{"formula": "HfNb2WO8", "sg": "Pmmm", "xc": "r²SCAN", "remark": "doubtful: it includes the strain energy of another functional's geometry", "energy of mixing from HfNb3O8 and HfW3O8 in the Pmmm structure [meV/atom]": 4.395}